Calculated properties

* Ga₂SeS (P3m1, #156), +1.5% uniaxial strain parallel to [1-100]: DFT-LDA total energy per atom referenced to zero strain 1.439 meV atom⁻¹, σ (uniaxial, tension positive) 1.444 GPa